When hexagonal Sc2Mn12P7 (P-6, no. 174) is calculated with r2SCAN, the states at the Fermi level is 0.46 per eV per atom.

We ran r²SCAN+rVV10 on trigonal LaY2Bi3 (P-3m1, no. 164) and found that its states at the Fermi level is 0.11 per eV per atom.

We ran r2SCAN on Sr2Zn5Ge3 (P4mm) and found that its states at the Fermi level is 0.24 per eV per atom.

We ran r2SCAN on tetragonal YNiRh4Ga2 (P4/mmm, no. 123) and found that its states at the Fermi level is 0.25 per eV per atom.

When hexagonal Nb4AuB2S (P-6m2, no. 187) is calculated with r2SCAN, the states at the Fermi level is 0.47 per eV per atom.

We ran r2SCAN on cubic Sr11Al4Sn3 (Fm-3m, no. 225) and found that its states at the Fermi level is 0.23 per eV per atom.

When Ca3Au7Sn3 (P63/m) is calculated with r2SCAN, the states at the Fermi level is 0.42 per eV per atom.

We ran r2SCAN on monoclinic Ti2Ni4Ga3 (C2/m, no. 12) and found that its states at the Fermi level is 0.60 per eV per atom.